Formula & Space group & System & Theory & Remark & Highest-frequency Γ mode without LO–TO splitting [1/cm] \\
\hline
WMoCSi & P3m1, trigonal & - & DFT-PBE & without LO-TO splitting & 596 \\
disilicon dinitride oxide (Si2N2O) & Cmc21, orthorhombic & +2.4% uniaxial strain along [100], other dimensions held & DFT (LDA) & without LO-TO splitting & 1038 \\